{"compound": "Cu", "space_group": "Fm-3m", "system": "cleavage through a sheet of S on Cu sites in the (111) plane, 4.52 S per nm² or 1 per 4 primitive cells of the plane, neutral cell, cut between atomic planes 2.06 Å apart", "method": "r2SCAN+rVV10 on r2SCAN geometries", "remark": "not checked against measurements", "change in rigid work of separation per S atom relative to the pure crystal [eV]": -1.39, "critical stress σ_c for rigid cleavage, estimated at the r²SCAN peak-stress opening [GPa]": 16.9, "relative change in cohesive strength vs. the pure crystal (estimated at the r2SCAN peak-stress separation) [%]": -29.9}
{"compound": "cobalt", "space_group": "P63/mmc, No. 194", "system": "(0001) cleavage through a layer of substitutional S on Co sites, Γ_S = 4.78 nm⁻² (1 per 4 primitive 2D cells), cell charge q = 0, cleaved between atomic planes spaced by 1.98 Å", "method": "r2SCAN+rVV10 on rescaled PBEsol geometries", "remark": "not checked against measurements", "change in rigid work of separation per S atom relative to the pure crystal [eV]": -1.72, "ideal cleavage strength (rigid separation, estimated at the opening where the PBEsol stress peaks) [GPa]": 26.3, "relative change in peak traction with respect to the pure crystal, estimated at the PBEsol peak opening [%]": -28.8}
{"compound": "aluminum", "space_group": "Fm-3m, No. 225", "system": "(111) cleavage through a layer of substitutional S on Al sites, Γ_S = 3.63 nm⁻² (1 per 4 primitive 2D cells), cell charge q = 0, cleaved between atomic planes spaced by 2.30 Å", "method": "r2SCAN+rVV10 on r2SCAN geometries", "remark": "not checked against measurements", "change in rigid work of separation per S atom relative to the pure crystal [eV]": -1.07, "critical stress σ_c for rigid cleavage, estimated at the r²SCAN peak-stress opening [GPa]": 9.01, "relative change in cohesive strength vs. the pure crystal (estimated at the r2SCAN peak-stress separation) [%]": -35.7}